First-principles data

H diffusion along the Σ3 (112)[1-10] symmetric tilt grain boundary in fcc Rh by r²SCAN (remark: this method missed its lab check) => energy change on segregation from the lowest-energy site in bulk Rh (negative if energetically favourable) -0.28 eV